Simulation summary

r2SCAN on HSE06 geometries run on cubic diamond (C), zirconium at a substitutional site, spin-1/2 center with charge +1, near-Cs symmetry finished: total net spin on carbon atoms = 0.84 electrons, total net spin on zirconium atoms = 0.15 electrons
PBEsol on r2SCAN+rVV10 geometries run on perovskite BaZrO3 with 2 Nb for Zr and 1 Ba vacancy in 8 formula units, lowest arrangement found, stress-free, space group R-3m, pseudocubic axes a ≤ b ≤ c (remark: not checked against measurements) finished: mean Born effective charge Z*aa of Ba = 2.72 e, mean Ba BEC along b = 2.72 e, avg. Ba Born effective charge (BEC, cc component) = 2.72 e, mean Born effective charge Z*aa of Zr = 6.42 e, mean Zr BEC along b = 6.42 e, avg. Zr Born effective charge (BEC, cc component) = 6.42 e
HSE06-D3(BJ) run on adsorbate-free MgO(100), band of the rock of CH3 bonded to N (the 3rd highest in wavenumber of 3 such; 2 modes per cell) at the reacting site after the step SiMe3(NMe2) → SiMe3* + NMe2*, 1.4 nm² per periodic cell (remark: such values missed their lab check in r2SCAN+rVV10; the product may have lower forms) finished: intensity-weighted average harmonic wavenumber = 1091 cm^-1
rev-vdW-DF2 run on atomic B on the Ru(10-11) surface, 1.5 B atoms/nm², most stable site finished: B height above the topmost atoms of the clean surface = 0.58 Å, nearest B–Ru separation = 2.08 Å, B Bader charge = -0.08 e
RPBE run on a single Ir adatom on Os(0001) (remark: the same calculation in r2SCAN+rVV10 missed its lab check on metal adatoms) finished: ΔE_ads from the free atom (negative = exothermic) = -5.834 eV
r2SCAN+rVV10 on rescaled rev-vdW-DF2 geometries run on substitutional Zn at a top-layer Sc site of the Sc-terminated ScSi(010) surface, axes c < a < b (remark: the same calculation in rev-vdW-DF2 missed its lab check on pure metals) finished: energy to replace one scandium atom with zinc using the elemental solids as reservoirs = 2.17 eV, segregation energy relative to the equivalent site 4.8 Å below the surface (negative if this site is favored) = -0.74 eV
DFT-LDA run on antiparallel ZnBr2/PtSe2 heterobilayer (CdI2-type ZnBr2 on top) in AbC AcB stacking, atomic planes listed from the bottom, A/B/C for anions, layers strained to share one in-plane unit cell (remark: not checked against measurements) finished: valence-band maximum (VBM) vs. vacuum above the slab = -5.597 eV, EC − E_vac,top = -4.213 eV
r²SCAN run on regular Hf-O bond near the interface of HfO2-covered InAs(001) (In-terminated), 3.2 Å into the amorphous HfO2 from interface 1, the upper cation-terminated (001) face of InAs against HfO2, total charge 0, reaction: among the atoms of Hf-O + H2, a step that breaks In-O, In-O, O-Hf, O-Hf, Hf-O and H-H and forms In-O, In-H, O-Hf, O-H, O-Hf, Hf-O and Hf-O (remark: one path at one site in one model; not checked against measurements) finished: energy change from the isolated neutral site and gaseous H2 to the initial state = 0.35 eV, ΔEFS vs. neutral site + H2(g) = 0.68 eV
RPBE//r2SCAN+rVV10 run on Br-covered GaAs(110) at a coverage of 1.5 Br atoms/nm², starting from the clean surface, removal of one surface atom as GaBr(g), 1.35 nm² slab cell (remark: not checked against measurements; an upper bound) finished: removal energy at the easiest site found, with any ligands taken from the surface = 1.30 eV
PBEsol on r2SCAN geometries run on substitutional Sb on the Ta site in amorphous Ta4N5, mean of the per-site values (remark: not checked against measurements; a learned potential made the glass) finished: substitutional defect formation energy (bulk Sb and bulk Ta reservoirs) = 3.88 eV
r2SCAN on r2SCAN+rVV10 geometries run on unfunctionalized (0001) face of hexagonal La2O3, C atom (in C4F3; bonded to C and F, and to O of the surface; C-C 1.34 Å, C-F 1.36 Å, C-surface O 1.26 Å) of reacted hexafluorobutadiene (split into 3 × F (on La) and C4F3 (on La and O)), coverage = 0.83/nm2 (remark: other products may be lower) finished: net Bader charge of the carbon atom in the ground state = 1.36 e
HSE06 on r2SCAN geometries run on In-Ga-Zn oxide (amorphous, 2:3:1 metal atomic ratio), O atom (bonded to 1 In, 1 Ga and 1 Zn at 1.83 to 2.11 Å), melt-quench model no. 3, without defects (remark: such values missed their lab check; a learned potential made the glass) finished: ¹⁷O QCC (C_Q) = 5.29 MHz